DFT results

At the r2SCAN+rVV10 level, the etch step (*Ge)(*GeF)2GeF + Br2(g) → (*Ge)(*GeF)GeBrF + *GeBrF (Br2 breaking the Ge-Ge chain bond) on (110) surface of germanium with one F atop every top-layer Ge atom (1.36 nm² surface cell) shows a Ge-Br distance at the transition state (a bond that the reaction forms, shorter of two) of 2.56 Å, a Ge-Br distance at the transition state (a bond that the reaction forms, longer of two) of 2.76 Å, a Br-Br distance at the transition state, a bond that the reaction breaks of 2.56 angstrom, a Ge-Ge distance at the transition state, a bond that the reaction breaks of 2.67 angstrom and an ω_imag at the TS, lower bound on its absolute value of 217 cm^-1.